SevenNet-0 (machine-learned potential) predicts that Rb6Cs2Te3Se [Fmm2] has a cell volume per atom of 53 Å^3/atom.